DFT results

- strontium lanthanum tin oxide SrLa2SnO6 (#14), Nb dopant on a Sn site (Nb_Sn), 1 in 4: DFT-r2SCAN substitution energy -2.92 eV
- HgS2TeZn2 (#44), (100)-oriented surface, 8.0 Å film: r²SCAN+SOC calculated min. direct gap 1.846 eV
- iron boride FeB4 (#58), (010)-oriented surface, 5.3 Å film: DFT-r2SCAN (remark: doubtful: it includes the strain energy of another functional's geometry) surface formation energy 3.81 J m⁻²
- ordered BeSiAs1.5P0.5 (#5): DFT-PBEsol cell volume per atom 18.3 Å3/atom
- Pt-Pd-Au compound Pt2PdAu9 (#123), neutral Au-on-Pt antisite defect (Au_Pt), 24-atom cell: DFT-HSE06 density of electronic states g(E) within roughly 0.4 eV on either side of the Fermi level 0.252 states/eV per atom
- Mg-Y-Au-Cu compound Mg3Y3AuCu2 (#189), (10-10)-oriented surface, 6.4 Å film: HSE12 calculated bandgap energy 0.00 eV
- scandium zirconium iron germanide ScZrFeGe2 (#12): MS0 density of electronic states g(E) within roughly 0.4 eV on either side of the Fermi level 0.634 states/eV per atom
- Ag3BiCsRb2Sb (#160): DD-RSH-CAM calculated bandgap energy 1.89 eV